Compound	Symmetry	Case	Theory	a-axis length [Å]	Average bond length at the dopant site (12 nearest neighbors) [Å]	Volume change per atom [%]
VPt3	Pm-3m	Sc substituting for Pt, 1 in 24	DFT-PBEsol	3.881	2.765	0.898